Simulation summary

Cd6Se4TeS in No. 21 was studied in r²SCAN, where its transverse speed of sound in a polycrystal equals 1.676 km/s and its elastic Debye temperature equals 182.4 K.
CaMgS2 in No. 63 was studied in HSE06, where its formation energy equals -1.87 eV/atom.
Within rVV10, a neutral S antisite on the Mo site (next to 3 S and 3 Se) in WMo2S3Se3 in No. 156 (supercell of 36 atoms) (remark: doubtful) is found to have a net spin moment of the cell of 0.500 μB and a largest spin moment on one atom of 0.085 μB.
Within MACE-MPA-0 (machine-learned potential), Pb4SnSe4Te in No. 8 is found to have a formation energy of -0.52 eV/atom.
Li4SeO5 (001) in No. 15 (3.9 Å thick) was studied in HSE12s, where its electron affinity equals 1.72 eV.
Within rev-vdW-DF2, ScAu3O6 in No. 2 is found to have a calculated widest gap near the Fermi level of 0.951 eV and a calculated gap between filled and empty levels of 0.951 eV.
Within HSE06, Cu2HfAs2 in No. 164 is found to have a density of states within about 0.4 eV of the Fermi level of 0.118 states/eV per atom.
Within r²SCAN, YbPtGe in No. 62 (remark: doubtful) is found to have a density of states within about 0.4 eV of the Fermi level of 3.710 states/eV per atom.
Within HSE06, Ge2SbTe4 in No. 12 is found to have a calculated band gap of 0.00 eV.
Sc2AsTe (11-20) in No. 166 (13.8 Å thick) was studied in r²SCAN, where its work function equals 3.50 eV.
Within r²SCAN+rVV10, a neutral Cd-site vacancy in ordered Mg0.75Cd0.25Se in No. 215 (supercell of 32 atoms) is found to have a calculated widest gap near the Fermi level of 2.350 eV and a calculated gap between filled and empty levels of 0.000 eV.
PtAu2 in No. 164 was studied in PBEsol, where its formation energy equals 0.01 eV/atom.
TiTa3V8 in No. 156 was studied in r²SCAN+SOC, where its density of states within about 0.4 eV of the Fermi level equals 1.196 states/eV per atom.
BaAl2O4 in No. 11 was studied in PBEsol, where its onset of strong absorption (10 per μm) equals 4.879 eV, its reflectance at 589 nm equals 10.80 %, its refractive index at 589 nm equals 1.979, its extinction coefficient at 589 nm equals 0.000, its refractive index at 193 nm equals 2.357 and its extinction coefficient at 193 nm equals 0.349. As measured, BaAl2O4 (P63) has a refractive index of 1.683 (at 589 nm).
Within SevenNet-l3i5 (machine-learned potential), a Fe-for-Ti substitution (site 2 of 2) in Zr4Ti3N7 in No. 2 (site fraction 1/6) is found to have a substitution energy of 3.80 eV.
Within r²SCAN, a Sn-for-In substitution in Nb2Ir2In in No. 127 (site fraction 1/6) is found to have a lattice constant a of 7.713 Å, a lattice constant c of 2.938 Å, a mean distance from the doped site to its 14 nearest neighbours of 3.141 Å and a change in volume per atom of 0.105 %.
Sr4BiSbO in No. 63 was studied in PBEsol, where its hole mass (harmonic mean over directions) equals 0.219 m_e and its energy of mixing from Sr4Bi2O and Sr4Sb2O in the I4/mmm structure equals 0.458 meV/atom.
Within PBEsol, CdAs2 (010) in No. 33 (8.5 Å thick) is found to have a surface energy of 0.68 J/m2.
ordered Hf0.8Zr0.2C in No. 87 was studied in HSE06, where its density of states within about 0.2 eV of the Fermi level equals 0.095 states/eV per atom.
Within r²SCAN+D3(BJ)-ATM, S substituting for N in H6AsNO4 in I-42d (1 in 4) (remark: doubtful: the cell's symmetry or starting geometry may have kept it from a lower structure) is found to have a largest spin moment on one atom of 0.163 μB.
Within SevenNet-l3i5+D3(BJ) (machine-learned potential), a neutral Pb-site vacancy in RbPbAs in No. 186 (vs. pure elements, 24 atoms/cell) is found to have a formation energy of 1.55 eV.
Ag4Zn4In3Ga in No. 156 was studied in PET-MAD-S 1.6 (machine-learned potential), where its elastic constant C44 equals 19.18 GPa, its highest zone-centre vibration of the computed cell equals 178.5 cm⁻¹, its energy of mixing from AgZnGa and AgZnIn in the P3m1 structure equals 4.285 meV/atom, its Poisson's ratio (Hill average) equals 0.432, its longitudinal speed of sound in a polycrystal equals 3.048 km/s and its transverse speed of sound in a polycrystal equals 1.051 km/s.
Within WC, LaCo2Ga5 in No. 71 (remark: doubtful: it includes the strain energy of another functional's geometry) is found to have a formation energy of -0.48 eV/atom.
Ta2HfVC3 in No. 1 was studied in PBEsol, where its density of states within about 0.4 eV of the Fermi level equals 0.403 states/eV per atom and its energy of mixing from Ta2V2C3 and Ta2Hf2C3 in the C2/m structure equals 44.46 meV/atom.